Nb3In in P4/mmm, (1 1 0)-oriented surface, d_slab = 4.8 Å | DFT-LDA | DOS within ~0.2 eV of EF 1.362 states/eV per atom
Zr4NiS8 in C2/m, (1 0 0)-oriented surface, d_slab = 8.4 Å | DFT (r2SCAN) | DOS within ~0.2 eV of EF 0.395 states/eV per atom
CeO in Fm-3m, (110) surface, 12.2 Å film | DFT (PBEsol) | DOS within ~0.2 eV of EF 2.079 states/eV per atom
Ti2NbAl3 in P-3m1 | DFT (r2SCAN) | DOS within ~0.2 eV of EF 0.576 states/eV per atom
Ru2Si in C2/m, (0 0 1)-oriented surface, d_slab = 10.8 Å | r2SCAN+rVV10 | DOS within ~0.2 eV of EF 0.657 states/eV per atom
MoNiCu in P-6m2, (11-20) surface, 10.2 Å film | HISS | DOS within ~0.2 eV of EF 0.640 states/eV per atom
Mo2Cr in P-3m1, (0001)-oriented surface, d_slab = 10.6 Å | SOGGA | DOS within ~0.2 eV of EF 0.753 states/eV per atom
Pt2NiAgAl6 in P3m1 | hybrid DFT (HSE06) | DOS within ~0.2 eV of EF 0.164 states/eV per atom
RhMnSe4 in P2/m | MS0 | DOS within ~0.2 eV of EF 0.415 states/eV per atom | electron spin polarization in an energy window around EF 7.76 % | maximum site-projected spin moment 3.165 Bohr magnetons
YPtNi in P-62m | hybrid DFT (HSE06) | DOS within ~0.2 eV of EF 0.355 states/eV per atom
Ta5WRu4 in P4/mmm, (110) surface, 9.0 Å film | SOGGA | DOS within ~0.2 eV of EF 0.690 states/eV per atom
VO, (11-20) film, about 9 Å thick, with S for the outermost O | DFT (r2SCAN) (remark: doubtful: the cells may be in different spin or electronic states, so their differences needn't come from the stated change) | DOS within ~0.2 eV of EF 0.666 states/eV per atom
Ti4In3, (0001)-oriented film, thickness ≈ 12 Å, indexed as {0001} in the underlying hexagonal cell | hybrid DFT (HSE06) | DOS within ~0.2 eV of EF 0.617 states/eV per atom
Cu2Sn3 in R-3c | DFT (PBEsol) | DOS within ~0.2 eV of EF 0.410 states/eV per atom
HfZrVS6 in R3 | r2SCAN+rVV10 (remark: doubtful: the cells may be in different spin or electronic states, so their differences needn't come from the stated change) | DOS within ~0.2 eV of EF 0.526 states/eV per atom | electron spin polarization in an energy window around EF 97.61 % | maximum site-projected spin moment 1.228 Bohr magnetons
SrPdP in P-6m2, (11-20)-oriented surface, d_slab = 10.2 Å | DFT (r2SCAN) | DOS within ~0.2 eV of EF 0.547 states/eV per atom